1. NaMnVO$_4$ (Pnma, No. 62): r2SCAN+U bipolar splitting energy 0.00 eV
2. ZrRhSb (F-43m, No. 216): r²SCAN cell volume per atom 20.8 Å^3/atom